First-principles data

Crystal & Case & Theory & Remark & Result \\
\hline
the gas-phase reaction NH3 + cyclo[CH2SiH2CH2SiH2] → CH3SiH2CH2SiH2NH2 & second reactant: a molecular model of a carbosilane ring of two Si; surface modeled: a low-k organosilicate & transition-state theory with Eckart tunneling on r2SCAN-D4//ωB97X-D3(BJ) & not checked against measurements & log10 rate constant (cm3 molecule-1 s-1, 100 °C, high-P limit) -31.1; log10 rate constant (cm3 molecule-1 s-1, 200 °C, high-P limit) -27.3; log10 rate constant (cm3 molecule-1 s-1, 300 °C, high-P limit) -24.8; log10 rate constant (cm3 molecule-1 s-1, 400 °C, high-P limit) -23.0 \\
gas-phase reaction SiCl(CH3)3 + Si(NH2)4 → Si(CH3)3(NH2) + SiCl(NH2)3 & second reactant: a molecular model of an amino group; surface modeled: silicon nitride & transition-state theory with Eckart tunneling on r2SCAN-D4//ωB97X-D3(BJ) & not checked against measurements & log10 rate constant (cm3 molecule-1 s-1, 100 °C, high-P limit) -26.0; log10 rate constant (cm3 molecule-1 s-1, 200 °C, high-P limit) -23.8; log10 rate constant (cm3 molecule-1 s-1, 300 °C, high-P limit) -22.4; log10 rate constant (cm3 molecule-1 s-1, 400 °C, high-P limit) -21.3 \\
gas-phase oxidative addition of NH$_3$ to Ru(CO)$_3$ to form RuH(NH$_2$)(CO)$_3$ & - & transition-state theory with Eckart tunneling on r2SCAN-D4//ωB97X-D3(BJ) & the same calculation in ωB97M-V missed its lab check on rates; overstated, as the saddle lies below the reactants; may be far slower at low pressure & log10 rate constant (cm3 molecule-1 s-1, 100 °C, high-P limit) -9.3; log10 rate constant (cm3 molecule-1 s-1, 200 °C, high-P limit) -9.7; log10 rate constant (cm3 molecule-1 s-1, 300 °C, high-P limit) -10.3; log10 rate constant (cm3 molecule-1 s-1, 400 °C, high-P limit) -10.8 \\
gas-phase reaction MoO2Br2 + Si(OH)2(OSiH3)2 → MoO(OSi(OH)(OSiH3)2)(OH)Br2 & second reactant: a molecular model of a geminal silanol; surface modeled: silica & transition-state theory with Eckart tunneling on ωB97M-V//ωB97X-D3(BJ) & not checked against measurements & log10 rate constant (cm3 molecule-1 s-1, 100 °C, high-P limit) -25.9; log10 rate constant (cm3 molecule-1 s-1, 200 °C, high-P limit) -24.2; log10 rate constant (cm3 molecule-1 s-1, 300 °C, high-P limit) -23.0; log10 rate constant (cm3 molecule-1 s-1, 400 °C, high-P limit) -22.2 \\
the gas-phase oxidative addition Ir(Me-amd)(CO)2 + NH3 → IrH(Me-amd)(NH2)(CO)2 & Me-amd: N,N'-dimethylacetamidinate & transition-state theory with Eckart tunneling on ωB97M-V//ωB97X-D3(BJ) & this method missed its lab check on rates; may be far slower at low pressure & log10 rate constant (cm3 molecule-1 s-1, 100 °C, high-P limit) -34.5; log10 rate constant (cm3 molecule-1 s-1, 200 °C, high-P limit) -30.2; log10 rate constant (cm3 molecule-1 s-1, 300 °C, high-P limit) -27.3; log10 rate constant (cm3 molecule-1 s-1, 400 °C, high-P limit) -25.2 \\
the gas-phase reaction RuO4 + SiH(OSiH3)3 → RuH(O)3(OSi(OSiH3)3) & second reactant: a molecular model of a hydride; surface modeled: silica & transition-state theory with Eckart tunneling on PW6B95-D3(BJ)//ωB97X-D3(BJ) & not checked against measurements & log10 rate constant (cm3 molecule-1 s-1, 100 °C, high-P limit) -32.2; log10 rate constant (cm3 molecule-1 s-1, 200 °C, high-P limit) -28.5; log10 rate constant (cm3 molecule-1 s-1, 300 °C, high-P limit) -26.1; log10 rate constant (cm3 molecule-1 s-1, 400 °C, high-P limit) -24.4 \\
the gas-phase silylation Al(CH3)2Cl + Si2H6 → Al(SiH3)(CH3)Cl + SiH3CH3 & - & transition-state theory with Eckart tunneling on ωB97M-V//ωB97X-D3(BJ) & not checked against measurements & log10 rate constant (cm3 molecule-1 s-1, 100 °C, high-P limit) -35.6; log10 rate constant (cm3 molecule-1 s-1, 200 °C, high-P limit) -31.3; log10 rate constant (cm3 molecule-1 s-1, 300 °C, high-P limit) -28.5; log10 rate constant (cm3 molecule-1 s-1, 400 °C, high-P limit) -26.5 \\
metathesis reaction SiH$_3$N(CH$_3$)$_2$ + SiCl$_4$ → SiH$_2$ClN(CH$_3$)$_2$ + SiHCl$_3$ in the gas phase & - & transition-state theory with Eckart tunneling on PW6B95-D3(BJ)//ωB97X-D3(BJ) & not checked against measurements & log10 rate constant (cm3 molecule-1 s-1, 100 °C, high-P limit) -33.3; log10 rate constant (cm3 molecule-1 s-1, 200 °C, high-P limit) -29.5; log10 rate constant (cm3 molecule-1 s-1, 300 °C, high-P limit) -27.0; log10 rate constant (cm3 molecule-1 s-1, 400 °C, high-P limit) -25.2 \\
vapor-phase ligand metathesis of B(CH3)3 with AlCl3 giving BCl(CH3)2 and Al(CH3)Cl2 & - & transition-state theory with Eckart tunneling on PW6B95-D3(BJ)//ωB97X-D3(BJ) & not checked against measurements & log10 rate constant (cm3 molecule-1 s-1, 100 °C, high-P limit) -18.0; log10 rate constant (cm3 molecule-1 s-1, 200 °C, high-P limit) -17.3; log10 rate constant (cm3 molecule-1 s-1, 300 °C, high-P limit) -16.7; log10 rate constant (cm3 molecule-1 s-1, 400 °C, high-P limit) -16.3 \\
NbBr$_5$ + CH$_3$ → NbBr$_4$ + CH$_3$Br (abstraction, gas phase) & - & transition-state theory with Eckart tunneling on PW6B95-D3(BJ)//ωB97X-D3(BJ) & not checked against measurements & log10 rate constant (cm3 molecule-1 s-1, 100 °C, high-P limit) -12.6; log10 rate constant (cm3 molecule-1 s-1, 200 °C, high-P limit) -12.5; log10 rate constant (cm3 molecule-1 s-1, 300 °C, high-P limit) -12.5; log10 rate constant (cm3 molecule-1 s-1, 400 °C, high-P limit) -12.4 \\
abstraction RhCl(CO)$_2$(g) + H(g) → Rh(CO)$_2$(g) + HCl(g) & - & transition-state theory with Eckart tunneling on r2SCAN-D4//ωB97X-D3(BJ) & not checked against measurements; in ωB97M-V at 300 °C it's limited by collisions, so only an upper bound; part of the path wasn't followed, so the barrier may be higher; overstated, as the saddle lies below the reactants & log10 rate constant (cm3 molecule-1 s-1, 100 °C, high-P limit) -8.7; log10 rate constant (cm3 molecule-1 s-1, 200 °C, high-P limit) -8.6; log10 rate constant (cm3 molecule-1 s-1, 300 °C, high-P limit) -8.6; log10 rate constant (cm3 molecule-1 s-1, 400 °C, high-P limit) -8.5 \\
gas-phase reaction CoCp(CO)2 + Si(OH)4 → Co(OSi(OH)3)(CO)2 + CpH & second reactant: a molecular model of a silanol, in a model with no Si-H; surface modeled: silica & transition-state theory with Eckart tunneling on ωB97M-V//ωB97X-D3(BJ) & not checked against measurements; needs a change of spin, so may be far slower & log10 of the high-pressure rate constant k$_∞$ (cm³ molecule⁻¹ s⁻¹) on the triplet potential energy surface at T = 100 °C -25.0; log10 of the high-pressure rate constant k$_∞$ (cm³ molecule⁻¹ s⁻¹) on the triplet potential energy surface at T = 200 °C -22.7; log10 of the high-pressure rate constant k$_∞$ (cm³ molecule⁻¹ s⁻¹) on the triplet potential energy surface at T = 300 °C -21.2; log10 of the high-pressure rate constant k$_∞$ (cm³ molecule⁻¹ s⁻¹) on the triplet potential energy surface at T = 400 °C -20.1 \\
gas-phase reaction RuCp2 + SiCl(OSiH3)3 → RuCpCl + Si(OSiH3)3(cyclo[CHCHCHCHCH]) & second reactant: a molecular model of a chloride; surface modeled: silica & transition-state theory with Eckart tunneling on ωB97M-V//ωB97X-D3(BJ) & not checked against measurements & log10 rate constant (cm3 molecule-1 s-1, 100 °C, high-P limit) -48.3; log10 rate constant (cm3 molecule-1 s-1, 200 °C, high-P limit) -41.6; log10 rate constant (cm3 molecule-1 s-1, 300 °C, high-P limit) -37.2; log10 rate constant (cm3 molecule-1 s-1, 400 °C, high-P limit) -34.1 \\
the gas-phase ligand exchange Rh(CH2CHCH2)(CO)2 + SiH2Cl2 → RhCl(CO)2 + SiH2ClCH2CHCH2 & - & transition-state theory with Eckart tunneling on PBE0-D3(BJ)//ωB97X-D3(BJ) & not checked against measurements & log10 rate constant (cm3 molecule-1 s-1, 100 °C, high-P limit) -28.4; log10 rate constant (cm3 molecule-1 s-1, 200 °C, high-P limit) -25.7; log10 rate constant (cm3 molecule-1 s-1, 300 °C, high-P limit) -23.9; log10 rate constant (cm3 molecule-1 s-1, 400 °C, high-P limit) -22.7 \\
gas-phase formation of W(NH$_2$NH)Cl$_4$ and HCl from WCl$_5$ and N$_2$H$_4$ by protonolysis & - & transition-state theory with Eckart tunneling on PW6B95-D3(BJ)//ωB97X-D3(BJ) & the same calculation in ωB97M-V missed its lab check on rates; a lower saddle may exist; a far lower saddle may exist; overstated, as the saddle lies below the reactants; strong spin-orbit coupling is left out & log10 rate constant (cm3 molecule-1 s-1, 100 °C, high-P limit) -11.2; log10 rate constant (cm3 molecule-1 s-1, 200 °C, high-P limit) -12.1; log10 rate constant (cm3 molecule-1 s-1, 300 °C, high-P limit) -12.7; log10 rate constant (cm3 molecule-1 s-1, 400 °C, high-P limit) -13.0 \\
metathesis reaction MoO$_2$Br$_2$ + SiH(CH$_3$)$_3$ → MoH(O)$_2$Br + SiBr(CH$_3$)$_3$ in the gas phase & - & transition-state theory with Eckart tunneling on PBE0-D3(BJ)//ωB97X-D3(BJ) & not checked against measurements & log10 rate constant (cm3 molecule-1 s-1, 100 °C, high-P limit) -25.2; log10 rate constant (cm3 molecule-1 s-1, 200 °C, high-P limit) -23.1; log10 rate constant (cm3 molecule-1 s-1, 300 °C, high-P limit) -21.6; log10 rate constant (cm3 molecule-1 s-1, 400 °C, high-P limit) -20.6 \\
the gas-phase ligand exchange ZrCl4 + Si2H6 → ZrHCl3 + SiH3SiH2Cl & - & transition-state theory with Eckart tunneling on CCSD(T)//ωB97X-D3(BJ) & not checked against measurements; its basis overbinds saddles with such heavy atoms, so the barrier is probably too low & log10 rate constant (cm3 molecule-1 s-1, 100 °C, high-P limit) -30.6; log10 rate constant (cm3 molecule-1 s-1, 200 °C, high-P limit) -27.1; log10 rate constant (cm3 molecule-1 s-1, 300 °C, high-P limit) -24.9; log10 rate constant (cm3 molecule-1 s-1, 400 °C, high-P limit) -23.3 \\
SiCl$_4$ + SiH$_3$ → SiCl$_3$ + SiH$_3$Cl (abstraction, gas phase) & - & transition-state theory with Eckart tunneling on ωB97M-V//ωB97X-D3(BJ) & - & log10 rate constant (cm3 molecule-1 s-1, 100 °C, high-P limit) -22.1; log10 rate constant (cm3 molecule-1 s-1, 200 °C, high-P limit) -20.0; log10 rate constant (cm3 molecule-1 s-1, 300 °C, high-P limit) -18.6; log10 rate constant (cm3 molecule-1 s-1, 400 °C, high-P limit) -17.6 \\
gas-phase reaction Hf(CH3O)(MeCp)2(CH3) + cyclo[NHSiH2NHSiH2] → Hf(cyclo[NSiH2NHSiH2])(CH3O)(MeCp)2 + CH4 & second reactant: a molecular model of a silazane ring of two Si; surface modeled: silicon nitride & transition-state theory with Eckart tunneling on ωB97M-V//ωB97X-D3(BJ) & not checked against measurements; a structure keeps a stray imaginary mode & log10 rate constant (cm3 molecule-1 s-1, 100 °C, high-P limit) -25.3; log10 rate constant (cm3 molecule-1 s-1, 200 °C, high-P limit) -23.5; log10 rate constant (cm3 molecule-1 s-1, 300 °C, high-P limit) -22.3; log10 rate constant (cm3 molecule-1 s-1, 400 °C, high-P limit) -21.4 \\
the gas-phase reaction CH3CH2SH + cyclo[OSiH2OSiH2] → CH3CH2SSiH2OSiH2OH & second reactant: a molecular model of a siloxane ring of two Si; surface modeled: silica & transition-state theory with Eckart tunneling on r2SCAN-D4//ωB97X-D3(BJ) & not checked against measurements & log10 rate constant (cm3 molecule-1 s-1, 100 °C, high-P limit) -23.8; log10 rate constant (cm3 molecule-1 s-1, 200 °C, high-P limit) -21.9; log10 rate constant (cm3 molecule-1 s-1, 300 °C, high-P limit) -20.6; log10 rate constant (cm3 molecule-1 s-1, 400 °C, high-P limit) -19.6 \\
metathesis reaction TiBr$_4$ + SiH$_2$Cl$_2$ → TiHBr$_3$ + SiHBrCl$_2$ in the gas phase & - & transition-state theory with Eckart tunneling on CCSD(T)//ωB97X-D3(BJ) & not checked against measurements; part of the path wasn't followed, so the barrier may be higher; its basis overbinds saddles with such heavy atoms, so the barrier is probably too low & log10 rate constant (cm3 molecule-1 s-1, 100 °C, high-P limit) -30.5; log10 rate constant (cm3 molecule-1 s-1, 200 °C, high-P limit) -27.2; log10 rate constant (cm3 molecule-1 s-1, 300 °C, high-P limit) -25.0; log10 rate constant (cm3 molecule-1 s-1, 400 °C, high-P limit) -23.4 \\
the gas-phase addition RuO4 + HCHO → RuO2(HCOO)(OH) & - & transition-state theory with Eckart tunneling on PBE0-D3(BJ)//ωB97X-D3(BJ) & not checked against measurements; spin-contaminated; part of the path wasn't followed, so the barrier may be higher; may be far slower at low pressure & log10 rate constant (cm3 molecule-1 s-1, 100 °C, high-P limit) -16.6; log10 rate constant (cm3 molecule-1 s-1, 200 °C, high-P limit) -15.7; log10 rate constant (cm3 molecule-1 s-1, 300 °C, high-P limit) -15.1; log10 rate constant (cm3 molecule-1 s-1, 400 °C, high-P limit) -14.7 \\
gas-phase reaction of PtCl2(CO)2 with HCl giving the oxidative-addition product PtHCl3(CO)2 & - & transition-state theory with Eckart tunneling on CCSD(T)//ωB97X-D3(BJ) & the same calculation in ωB97M-V missed its lab check on rates; may be far slower at low pressure; its basis overbinds saddles with such heavy atoms, so the barrier is probably too low & log10 rate constant (cm3 molecule-1 s-1, 100 °C, high-P limit) -41.5; log10 rate constant (cm3 molecule-1 s-1, 200 °C, high-P limit) -35.5; log10 rate constant (cm3 molecule-1 s-1, 300 °C, high-P limit) -31.6; log10 rate constant (cm3 molecule-1 s-1, 400 °C, high-P limit) -28.8 \\
Ga(CH$_3$)$_3$ + CH$_3$ → Ga(CH$_2$)(CH$_3$)$_2$ + CH$_4$ (abstraction, gas phase) & - & transition-state theory with Eckart tunneling on ωB97M-V//ωB97X-D3(BJ) & - & log10 rate constant (cm3 molecule-1 s-1, 100 °C, high-P limit) -18.2; log10 rate constant (cm3 molecule-1 s-1, 200 °C, high-P limit) -17.1; log10 rate constant (cm3 molecule-1 s-1, 300 °C, high-P limit) -16.3; log10 rate constant (cm3 molecule-1 s-1, 400 °C, high-P limit) -15.6 \\